DFT results

| formula | symmetry | case | method | remark | result |
|---|---|---|---|---|---|
| orthorhombic Ga3Al3P4As2 | #25 | - | PBEsol+D3(BJ) | - | hole mass (harmonic mean over directions) 0.224 m_e |
| cubic MoCl6 | #229 | - | r²SCAN | - | hole mass (harmonic mean over directions) 3.232 m_e |
| CdZnSe2 | P3m1 | - | r²SCAN | - | hole mass (harmonic mean over directions) 0.368 m_e |
| cubic Pb2HfTiO6 | #225 | - | r²SCAN | - | hole mass (harmonic mean over directions) 0.474 m_e |
| orthorhombic HgBe2S2Se | #44 | - | PW91 | - | hole mass (harmonic mean over directions) 0.731 m_e |
| tetragonal Zr2N2O | #139 | - | GGA-PBE | doubtful | hole mass (harmonic mean over directions) 0.672 m_e |
| rhombohedral InGaO3 | #148 | (0001) plane strained biaxially by +1.6% | GGA-PBEsol | doubtful | hole mass (harmonic mean over directions) 2.117 m_e |
| monoclinic BiTaBr8 | #10 | - | DFT-LDA | doubtful | hole mass (harmonic mean over directions) 0.871 m_e |
| tetragonal aluminum niobate | #115 | at 20 gigapascals | GGA-PBEsol | doubtful | hole mass (harmonic mean over directions) 1.152 m_e |
| SrAl2HfO6 | R32 | on the lattice of BaAl2HfO6 | r²SCAN | doubtful | hole mass (harmonic mean over directions) 1.674 m_e |
| CdSiCS | P3m1 | - | RPBE | - | hole mass (harmonic mean over directions) 0.408 m_e |
| In3AlP3As | Aem2 | -0.5% uniaxial strain along [010] | GGA-PBEsol | - | hole mass (harmonic mean over directions) 0.163 m_e; energy relative to the unstrained cell 0.221 meV/atom; uniaxial stress, positive in tension -0.465 GPa |
| BaSr2Hf3O9 | P-3m1 | - | GGA-PBE | doubtful | hole mass (harmonic mean over directions) 1.275 m_e |
| monoclinic In5ScN6 | #8 | - | mBJ | - | hole mass (harmonic mean over directions) 0.531 m_e |
| trigonal Mg3Zn5O8 | #156 | - | GGA-PBEsol | - | hole mass (harmonic mean over directions) 0.873 m_e |
| orthorhombic CsAuAgCl3 | #40 | (001) plane strained biaxially by +1.2% | GGA-PBE | doubtful | hole mass (harmonic mean over directions) 3.489 m_e |
| Sc2TaVO8 | I-4 | - | r²SCAN+rVV10 | - | hole mass (harmonic mean over directions) 2.176 m_e |
| lead(II) oxide | - | two-dimensional crystal, uniaxial strain of +2.4% in the sheet plane, transverse to the shortest primitive vector | GLLB-SC | - | hole mass (harmonic mean over directions) 2.826 m_e |
| tetragonal Pb2CO3Br2 | #127 | - | LAK | - | hole mass (harmonic mean over directions) 0.910 m_e |
| Rb2AgInCl6 double perovskite | - | - | GGA-PBEsol | doubtful | hole mass (harmonic mean over directions) 0.598 m_e |
| In4Ga3BN8 | Pm | - | DFT-LDA | - | hole mass (harmonic mean over directions) 0.159 m_e |
| NaRb3H4 | Fmm2 | - | GGA-PBE | doubtful | hole mass (harmonic mean over directions) 1.839 m_e |
| hexagonal mercury sulfide | #186 | - | mBJ | - | hole mass (harmonic mean over directions) 0.229 m_e |
| ReMoS4 | - | two-dimensional crystal | GGA-PBE | - | hole mass (harmonic mean over directions) 1.089 m_e |